Calculations on a free-standing (010) film of 4 cation layers cut from polar orthorhombic (Pca21) Hf0.5Zr0.5O2 (polar axis c, Hf and Zr in alternate planes, in-plane lattice relaxed, with areas as cut, bare) with r2SCAN+rVV10 (remark: this method missed its lab check) yield a Δd_1,2/d_bulk (cation layers counted from the surface, average of both surfaces) of -4.2 % and a Δd_2,3/d_bulk (cation layers counted from the surface, average of both surfaces) of 0.4 %. Calculations on a free-standing (001) film of 8 cation layers cut from tetragonal (P42/nmc) HfO2 (indexed on a 3.6 × 3.6 × 5.2 Å cell, bare) with r2SCAN+rVV10 (remark: this method missed its lab check) yield a Δd_1,2/d_bulk (cation layers counted from the surface, average of both surfaces) of 2.0 %, a Δd_2,3/d_bulk (cation layers counted from the surface, average of both surfaces) of 0.8 %, a Δd_3,4/d_bulk (cation layers counted from the surface, average of both surfaces) of 0.4 % and a Δd_4,5/d_bulk (cation layers counted from the surface, average of both surfaces) of 0.3 %. With r2SCAN+rVV10, we obtain for a Pbcn ZrO2 (110) slab in vacuum (4 cation layers) (hkl relative to a 5.0 Å × 5.6 Å × 5.2 Å cell, unpassivated) (remark: this method missed its lab check; the Pbcn crystal isn't quite a minimum; it may have no barrier to the lower form; only metastable) a Δd_1,2/d_bulk (cation layers counted from the surface, average of both surfaces) of -2.7 % and a Δd_2,3/d_bulk (cation layers counted from the surface, average of both surfaces) of -3.1 %.